{"formula": "SnTeS4", "sg": "P-3m1, #164", "xc": "r2SCAN+rVV10", "magnetization M [μB per atom]": 0.0}
{"formula": "La4Mg2PdZn3", "sg": "Immm", "xc": "r2SCAN", "mass per unit volume [g/cm³]": 5.69, "ΔE vs. competing phases [meV/atom]": 32, "atomisation energy per atom [eV per atom]": 3.15, "D(EF) [per eV per atom]": 0.90}
{"formula": "SrLuAlO4", "sg": "I4mm, #107", "xc": "r2SCAN", "magnetization M [μB per atom]": 0.0}
{"formula": "FeO(OH)", "sg": "Pm", "xc": "r2SCAN+rVV10", "calculated band gap Eg [eV]": 1.8}